Crystal & Space group & Case & Theory & Result \\
\hline
thallium gold chromium fluoride TlAu2CrF6 & Fm-3m, no. 225 & - & DFT (r2SCAN) & net magnetization 0.00 μB/atom \\
titanium tin tantalum sulfide TiSnTaS6 & - & ultrathin sheet, strained +3.6% along both in-plane axes & PET-MAD-S 1.6 (machine-learned potential) & energy difference ΔE with respect to the unstrained lattice 21.13 meV per atom; average in-plane stress σ2D (+ tensile, − compressive) 2.483 N/m \\